Calculated properties

FeS5Y2 (space group #139) was studied in r²SCAN+rVV10, where its crystallographic density D_x equals 4.30 g cm⁻³, its decomposition energy (negative if stable) equals 321 meV per atom, its atomisation energy per atom equals 5.03 eV atom⁻¹ and its electronic DOS g(E_F) equals 0.36 per eV per atom.

ordered Mg0.25Hg0.75O (space group #5) was studied in r²SCAN+rVV10, where its crystallographic density D_x equals 10.31 g cm⁻³, its decomposition energy (negative if stable) equals 72 meV per atom and its atomisation energy per atom equals 2.95 eV atom⁻¹.

BiCd2Cl7 (space group #4) was studied in HSE06+D3, where its formation enthalpy equals -1.17 eV atom⁻¹.

Fe3Rh4Ga (space group P42/mmc) was studied in DFT-r2SCAN, where its shear modulus μ equals 91 GPa and its Young's modulus E equals 239 GPa.